First-principles data

amorphous In2O3, reaction In-O + H2 → In-H + H-O of one molecule with one In-O bond, at one 2.11 Å bond picked as typical, with the attacked In bonded to 5 O, and the leaving O to 4 In at angles of 99°, 117° and 126° to the bond, before the molecule comes by r2SCAN+rVV10 (remark: a learned potential made the glass) → partial charge of the attacked indium from Bader analysis 1.89 e, Bader effective charge of the departing O atom -1.28 e